Calculated properties

1. polar orthorhombic Hf₀.₅Zr₀.₅O₂ (space group 29) with cation-site Gd at 6.25% and compensating O vacancies on 1.56% of the O sublattice, epitaxial constraint: polar phase (111), biaxial strain -3%, orientation of lowest energy for this phase, 1 SQS, Hf₁₅Zr₁₅Gd₂O₆₃: r²SCAN+rVV10 (remark: not checked against measurements) shortest lattice parameter of the pseudocubic cell 5.022 Å, intermediate pseudocubic lattice parameter 5.056 Å, longest edge of the pseudocubic cell 5.195 Å
2. AlH2(acac) adsorbed on Al/Ir-terminated IrAl(110), acac: acetylacetonate: detailed balance with unit sticking on optB88-vdW//rev-vdW-DF2 (remark: the same calculation in rev-vdW-DF2 missed its lab check on binding energies; a bond is so stretched that an adsorbate may be little more than its pieces) lg(k_des/s⁻¹) at T = 200 °C -19.0, lg(k_des/s⁻¹) at T = 300 °C -12.6, lg(k_des/s⁻¹) at T = 400 °C -8.1
3. bare copper(111), reaction RuO4 → RuO3* + O* at a full inhibitor layer of 1,3-dimethylimidazol-2-ylidene (bound by IMe → C5H7N2* + ½ H2; 3.4 per nm²), less one molecule per cell,, 1.48 nm² surface unit cell, gas-phase pressure of 10 Pa: transition-state theory on r²SCAN+rVV10 (remark: not checked against measurements; the inhibitors move aside, over an unknown barrier; with estimated vibrations) Arrhenius activation energy of the surface reaction starting from the adsorbed state at 250 °C 0.73 eV, log10 of the attempt frequency for reaction from the adsorbed state in s⁻¹ at 250 °C 13.2, log10 of the rate constant from the adsorbed state in s⁻¹ at 250 °C 6.1, log10(k_−1/s⁻¹) for the reverse step at 250 °C 9.6, log10 of the site-normalized forward reaction rate in s⁻¹ at 250 °C, treating the reaction as irreversible 4.2
4. gas-phase dissociative electron attachment e⁻ + TeHPh → TePh + H⁻: CCSD(T)//ωB97X-D3(BJ) (remark: not checked against measurements) thermodynamic energy threshold E_thr at 0 K 1.93 eV
5. amorphous In-Zn-O with In:Zn = 1:3, O atom (bonded to 1 In and 3 Zn; 2.73 Å from the defect) (the higher in coupling of 2 such) at an O vacancy holding two H (charge 0; as two H on metals; the missing O was bonded to 2 In and 2 Zn; nearest metals Zn at 1.9 Å, Zn at 2.3 Å, In at 2.4 Å, In at 2.6 Å and Zn at 2.7 Å): LAK on r²SCAN geometries (remark: such values missed their lab check; a learned potential made the glass; includes a lasting rearrangement of the glass) ¹⁷O QCC (C_Q) 1.14 MHz
6. electron-attachment-induced fragmentation of vapor-phase GeCl₃Br into GeCl₃⁻ and neutral Br: PBE0-D3(BJ)//ωB97X-D3(BJ) (remark: not checked against measurements) thermodynamic energy threshold E_thr at 0 K -0.59 eV
7. the reaction HfNCl3* → HfNCl2* + Cl* on Hf/N-terminated HfN(100): rev-vdW-DF2 (remark: this method puts whole depositions too far uphill; the program warned about an electronic state) energy of reaction with all species adsorbed separately 0.38 eV
8. Si (Fd-3m) with In on 3.12% of the Si sites (1.5×10²¹ cm⁻³), periodic array of neutral dopants, at the undoped r2SCAN lattice, no spin-orbit coupling: TASK on r²SCAN geometries (remark: the same calculation in HSE06 missed its lab check; the mass is rough, as the band is strongly mixed) hole optical effective mass 0.368 m₀, Drude plasma frequency 2.41 eV
9. gas-phase dissociative ionization e⁻ + BCl2(acac) → BCl2⁺ + acac + 2 e⁻, acac: acetylacetonato: r²SCAN-D4//ωB97X-D3(BJ) (remark: not checked against measurements) thermodynamic energy threshold E_thr at 0 K 12.97 eV
10. OH-terminated amorphous HfO₂ (6.7 OH nm⁻²), reaction O-H* + HfCp2Me2 → O-Hf(C5H5)Me2* + CpH (HfCp2Me2 = bis(cyclopentadienyl)dimethylhafnium) at a full inhibitor layer of bis(dimethylamino)dimethylsilane (bound by SiMe2(NMe2)2 + H* → SiC4H12N* + C2H7N; 1.7 per nm²), less one molecule per cell,, supercell area of 1.19 nm²: optB88-vdW//r²SCAN+rVV10 (remark: not checked against measurements; one patch of a glass that a learned potential made) reaction energy from the separated reactants to the separated products -0.60 eV
11. a-InGaZnO₄ cooled at a rate of 3 × 10¹² K/s, O atom (bonded to 2 In and 1 Ga; 3.92 Å from the defect) at an O vacancy holding two H (charge +2; as one H on metal and a hydroxyl; the missing O was bonded to 3 In and 1 Zn; nearest metals In at 2.1 Å, In at 2.1 Å, In at 2.6 Å, Zn at 2.7 Å and Ga at 3.2 Å): LAK on r²SCAN geometries (remark: such values missed their lab check; a learned potential made the glass) ¹⁷O QCC (C_Q) 5.44 MHz
12. bond scission of adsorbed CCCHCO that gives CHCC* and CO* on the Si-terminated (111) surface of CoSi₂: harmonic transition-state theory on rev-vdW-DF2 (remark: this method missed its lab check on barriers) log10 kf(200 °C) in s⁻¹ 3.0, log10 kf(300 °C) in s⁻¹ 4.9, log10 kf(400 °C) in s⁻¹ 6.2, common logarithm of the rate constant of the back reaction in s⁻¹ per site, at 300 °C and unit coverages 2.1
13. the hcp Ru(0001) / Y-terminated C15 Al2Y(111) junction, listed from the bottom up, matched at 4:1 surface cells, strained by up to 1.3%, close-packed rows parallel: r²SCAN + Landauer transport (remark: this method missed its lab check on sharp joins of pure metals; an idealized interface) specific resistance 2.59 fΩ m², mean electron reflectance for upward incidence from the lower Ru 85.3 %, ⟨R⟩ from the top Al₂Y side 40.7 %, ballistic Landauer conductance per unit area 0.2427 ×10¹⁵ S/m²
14. MgSiO₃ in the amorphous state, reaction Si-O + NH3 → Si-NH2 + H-O of one molecule with one Si-O bond, one typical scissile bond of 1.61 Å, first coordination shell of the attacked Si: 4 O, of the leaving O: 1 Si, 3 Mg at 82°, 99° and 113° from the bond: rev-vdW-DF2 on r²SCAN+rVV10 geometries (remark: the same calculation in r2SCAN+rVV10 missed its lab check on reaction energies; a learned potential made the glass; other bonds change too; the search is unsure in glasses with a metal; the attacked bond doesn't fully break) reaction energy relative to the gas-phase molecule and the pristine glass (negative = exothermic) 1.60 eV
15. OH-terminated amorphous Al₂O₃ (7.2 OH nm⁻²), reaction SiHCl3 → SiHCl2* + Cl*, 1.11 nm² surface unit cell, gas-phase pressure of 10 Pa: transition-state theory on ωB97M-V//r²SCAN+rVV10 (remark: r2SCAN+rVV10 missed its lab check on sticking probabilities; includes a surface proton's move; one patch of a glass that a learned potential made; other bonds change too; the slab has a lower form; with estimated vibrations) log10 of the rate constant from the adsorbed state in s⁻¹ at 250 °C 12.1
16. nickel monosilicide (NiSi) (No. 62), B diffusing interstitially: r2SCAN meta-GGA (remark: not checked against measurements; a lower path may have been missed) diffusion barrier along [100] without ZPE correction 0.95 eV, ZPE-corrected diffusion barrier along [100] 0.95 eV
17. bare Mo(110), reaction MoO2Cl2 → MoO2Cl* + Cl* at a full inhibitor layer of methanethiol (bound by MeSH → CH3S* + ½ H2; 7.8 per nm²), less one molecule per cell,, 1.54 nm² cell, gas at 10 Pa: transition-state theory on rev-vdW-DF2//r²SCAN+rVV10 (remark: not checked against measurements; a product has no bond to the surface, and might desorb; its electronic state is in doubt; the product can fall back, so it assumes a further step that takes 1 s; with estimated vibrations) log₁₀ of the net reaction rate per surface site (s⁻¹) at 250 °C, side reactions ignored -16.4, log₁₀ of the net reaction rate per surface site (s⁻¹) at 400 °C, side reactions ignored -12.7, log₁₀ of the net reaction rate per surface site (s⁻¹) at 550 °C, side reactions ignored -12.1
18. Si(111) with one H on each top Si atom, etch step (*Si)SiH2F + HF(g) → *SiH + SiH2F2(g) (HF breaking the last Si-Si back bond), cell area 1.15 nm²: HSE06-D3(BJ)//r²SCAN+rVV10 (remark: not checked against measurements) adsorption energy before reaction (negative if bound) -0.28 eV, reaction energy from the separated reactants to the separated products -1.04 eV, energy of reaction from the isolated reactants to the adsorbed products, without desorption -1.18 eV, E_des(product) 0.15 eV
19. dissociation of gaseous Fe(C₂H₄)(CO)₄ into Fe(C₂H₄)(CO)₃ and CO: PBE0-D3(BJ)//ωB97X-D3(BJ) (remark: not checked against measurements; the double hybrid and the other functionals disagree; a ground state's spin is unsure) dissociation energy at 0 K 1.41 eV
20. an O vacancy in amorphous In-Ga-Zn oxide (In:Ga:Zn = 3:2:1): HSE06 hybrid DFT (remark: a learned potential made the glass; probably too shallow; leaves out levels buried in the valence band; some of its traps are shallow in r2SCAN, and may ionise in a larger cell) standard deviation across sites of the occupied Kohn–Sham defect state energy, in the 0 charge state 0.39 eV
21. a-InGaZnO (In:Ga:Zn = 1:2:1), O atom (bonded to 1 In, 1 Ga and 1 Zn; 2.76 Å from the defect) at an O vacancy holding two H (charge +2; as one H on metal and a hydroxyl; the missing O was bonded to 2 In, 1 Ga and 1 Zn; nearest metals Zn at 2.0 Å, Ga at 2.1 Å, In at 2.5 Å, In at 2.9 Å and Ga at 3.2 Å): r2SCAN meta-GGA (remark: such values missed their lab check; a learned potential made the glass) ¹⁷O QCC (C_Q) 4.31 MHz, quadrupolar asymmetry 0.45
22. vacant Si site on the Si-terminated (10-11) facet of TaSi₂ in the C40 structure, most stable of the surface-atom displacements tried in the original surface cell: PBEsol + transition-state theory with r²SCAN vibrations (remark: the same calculation in r2SCAN missed its lab check on pure metals' adatoms; its lowest form is 2 × Si vacancy plus Si adatom; a lower path may exist) base-10 logarithm of the defect diffusion coefficient (cm²/s) across [010] at 300 °C -13.7, lg(δD) for surface mass transport, δD in cm³/s, T = 100 °C, across [010], stoichiometric crystal -34.9, lg(δD) for surface mass transport, δD in cm³/s, T = 300 °C, across [010], stoichiometric crystal -26.1, lg(δD) for surface mass transport, δD in cm³/s, T = 400 °C, across [010], stoichiometric crystal -23.7
23. amorphous In-Ga-Zn oxide (In:Ga:Zn = 4:1:1), In atom (neighbours O at 2.05, 2.05, 2.23 and 2.32 Å; H at 1.86 Å; nearest metal In at 3.14 Å; 1.86 Å from the defect) at an O vacancy holding two H (charge +2; as one H on metal and a hydroxyl; the missing O was bonded to 4 In; nearest metals In at 2.1 Å, In at 2.2 Å, In at 2.3 Å, In at 2.7 Å and In at 3.6 Å): r2SCAN meta-GGA (remark: not checked against measurements; a learned potential made the glass; includes a lasting rearrangement of the glass; without the cell's charged background, about 0.2 eV higher per unit of positive charge; with the core hole its sign may differ) In 1s BE shift (initial state only) vs. mean In BE of the defect-free film 0.65 eV, initial-state In 1s core-level shift (CLS) from the same atom's binding energy in the pristine structure 0.31 eV
24. an isolated pair of neutral S and Nb atoms, lowest electronic state found, spin-unrestricted: scalar-relativistic r²SCAN excess of α over β electrons at an interatomic distance of 2 Å 3